Calculated properties

With rev-vdW-DF2, we obtain for Y6ZnGaC2 in #225 a volume of 22.9 Å³/atom.